Calculated properties

Sc-Ti-Cu compound ScTiCu$_4$ (space group P4/mmm, No. 123)
functional: DFT (PBEsol)
formation energy from the elements: -0.2 eV per atom